Calculated properties

crystal & space group & system & method & remark & result \\
\hline
Ag₂Al & Fm-3m, #225 & - & rSCAN & - & density of states within about 0.2 eV of the Fermi level 0.380 states/eV per atom; mean Fermi velocity 12.27 10⁵ m/s \\
Ag7Cu & Fm-3m & on the lattice of Pt7Cu & GGA-PBEsol & - & density of states within about 0.2 eV of the Fermi level 0.271 states/eV per atom \\
gold(II) sulfate (AuSO₄) & I-4, #82 & - & vdW-DF-cx+U & - & density of states within about 0.2 eV of the Fermi level 0.684 states/eV per atom \\
CoCu₂In & P4/mmm, #123 & - & PBEsol+SOC & doubtful: the average over energy may be far from the value at the Fermi level itself, and can even change the other way & density of states within about 0.2 eV of the Fermi level 0.442 states/eV per atom \\
TaSe2 & R-3m & +3% biaxial strain in the (0001) plane & revTPSS & - & density of states within about 0.2 eV of the Fermi level 0.637 states/eV per atom; mean Fermi velocity 4.368 10⁵ m/s \\
ZrGaAl2 & I4/mmm & at 10 GPa & GGA-PBEsol & - & density of states within about 0.2 eV of the Fermi level 0.299 states/eV per atom; mean Fermi velocity 6.715 10⁵ m/s \\
BaAgGaSn₂ & I-4m2, #119 & - & SCAN+rVV10 & - & density of states within about 0.2 eV of the Fermi level 0.298 states/eV per atom \\
EuAgSeF & P4/nmm, #129 & - & SOGGA & - & density of states within about 0.2 eV of the Fermi level 2.484 states/eV per atom; spin polarisation near the Fermi level 98.60 %; largest spin moment on one atom 6.585 μB \\
Hf2C & P-31m & - & HSE & - & density of states within about 0.2 eV of the Fermi level 0.636 states/eV per atom \\
MoPt2Se4Te2 & C2/m & - & optPBE-vdW & - & density of states within about 0.2 eV of the Fermi level 0.386 states/eV per atom; spin polarisation near the Fermi level 50.67 %; largest spin moment on one atom 1.840 μB \\
SrPd₂GeP & I4mm, #107 & - & r2SCAN+SOC & - & density of states within about 0.2 eV of the Fermi level 0.420 states/eV per atom \\
Ba2Hg & I4/mmm & - & GGA-PBEsol & - & density of states within about 0.2 eV of the Fermi level 0.974 states/eV per atom; mean Fermi velocity 4.295 10⁵ m/s \\
InSn & P6₃/mmc, #194 & - & LDA (VWN) & - & density of states within about 0.2 eV of the Fermi level 0.522 states/eV per atom \\
WCo2 & Fd-3m & - & r2SCAN+rVV10 & - & density of states within about 0.2 eV of the Fermi level 1.020 states/eV per atom; spin polarisation near the Fermi level -17.01 %; largest spin moment on one atom 1.849 μB \\
TiNbFe & Imma & - & PBEsol+SOC & - & density of states within about 0.2 eV of the Fermi level 0.951 states/eV per atom \\
MgRuNi2C & P4/mmm & - & HSE & - & density of states within about 0.2 eV of the Fermi level 0.102 states/eV per atom \\
Nb2GaC & R3m & - & AM05 & - & density of states within about 0.2 eV of the Fermi level 0.395 states/eV per atom; mean Fermi velocity 4.776 10⁵ m/s \\
Mg₃Hf₄Zr₂ & P-1, #2 & at 1 GPa & HSE & - & density of states within about 0.2 eV of the Fermi level 0.391 states/eV per atom \\
Ta₅W & P-3m1, #164 & - & SCAN & - & density of states within about 0.2 eV of the Fermi level 1.122 states/eV per atom \\
Y₃Ru₂Pt & P4/mmm, #123 & - & DFT-LDA & - & density of states within about 0.2 eV of the Fermi level 0.384 states/eV per atom \\
Ti2TaZn & P4/mmm & - & HSE & - & density of states within about 0.2 eV of the Fermi level 0.963 states/eV per atom; mean Fermi velocity 3.484 10⁵ m/s \\
Zr₂AlC & R-3m, #166 & fixed Zr₂GaC cell & HSEsol & - & density of states within about 0.2 eV of the Fermi level 0.277 states/eV per atom; mean Fermi velocity 6.037 10⁵ m/s \\
ScZr₂N₃ & Immm, #71 & - & BEEF-vdW & - & density of states within about 0.2 eV of the Fermi level 0.273 states/eV per atom \\
Ti₂NSb & P6₃/mmc, #194 & - & HSE & - & density of states within about 0.2 eV of the Fermi level 0.349 states/eV per atom \\